- HfO2 (Pca21), Al on Hf's site next to Al on Hf's site, charge -1, spin 1/2, about C1 symmetry, nucleus: O with 1 Al at 1.87 Å and 2 Hf at 2.15 to 2.26 Å, 2.85 Å from the atom with the most spin: HSE06 (remark: this charge is never the stable one; the electron may be partly the host's own) principal ¹⁷O hyperfine value (smallest in size) -0.68 MHz, principal ¹⁷O hyperfine value (middle in size) -0.78 MHz, principal ¹⁷O hyperfine value (largest in size) -17.1 MHz, core-polarization part of the isotropic ¹⁷O hyperfine coupling 4.44 MHz
- HfZrO4 (Pc), Al on Zr's site next to W on Hf's site, polar orthorhombic phase, Hf and Zr in alternate (001) planes, charge -2, spin 3/2, about C1 symmetry, nucleus: O with 1 Al at 1.87 Å, 1 W at 2.09 Å and 1 Zr at 2.15 Å, 2.09 Å from the atom with the most spin: HSE06 principal ¹⁷O hyperfine value (smallest in size) 1.78 MHz, principal ¹⁷O hyperfine value (middle in size) -5.30 MHz, principal ¹⁷O hyperfine value (largest in size) -9.30 MHz, core-polarization part of the isotropic ¹⁷O hyperfine coupling 2.40 MHz